Simulation summary

Formula & Method & Remark & Result \\
\hline
lanthanum oxytelluride (103) with a silver(110) overlayer & r2SCAN+rVV10 & this method failed a lab check: work of separation & interface separation energy 1.00 J/m² \\
AlInAs₂(100) [zincblende (110)] with a Ba₃P₄(110) overlayer & r2SCAN+rVV10 & - & interface separation energy 0.708 J/m²; smallest cross-interface atomic separation 2.36 Å; interface dipole potential step ΔV -1.56 eV \\
cadmium oxide (100) with an osmium(0001) overlayer, lattice match 2 & r2SCAN+rVV10 & this method failed a lab check: work of separation & interface separation energy 1.62 J/m² \\
antimony(0001) with a nickel monosilicide (111) overlayer & r2SCAN+rVV10 & - & interface separation energy 1.52 J/m²; smallest cross-interface atomic separation 2.42 Å; contact potential difference 0.228 eV \\
calcium fluoride (110) with a SiGe(110) overlayer, lattice match 2 & r2SCAN+rVV10 & - & interface separation energy 0.603 J/m²; smallest cross-interface atomic separation 1.68 Å; interface dipole potential step ΔV 2.24 eV \\
magnesium chloride (0001) with a hexagonal molybdenum ditelluride (0001) overlayer & r2SCAN+rVV10 & - & interface separation energy 0.238 J/m²; smallest cross-interface atomic separation 3.97 Å; interface dipole potential step ΔV 0.181 eV \\
cubic boron nitride (110) with a ferroelectric orthorhombic hafnium oxide (110) overlayer & r2SCAN+rVV10 & - & interface separation energy 2.60 J/m²; smallest cross-interface atomic separation 1.55 Å; interface dipole potential step ΔV -3.16 eV \\
Cmcm NiB(111) on Fm-3m NiSi2(110) & r2SCAN+rVV10 & - & interface separation energy 2.63 J/m²; smallest cross-interface atomic separation 1.99 Å; contact potential difference 0.603 eV \\